First-principles data

Calculations on the (010) surface of MnFe3Co (space group Cmmm) (9.9 Å film) with HISS yield a theoretical E_gap of 0.00 eV.

Calculations on TaNb3As2P2 (space group Cm) with DFT (PBEsol) yield a theoretical E_gap of 0.00 eV.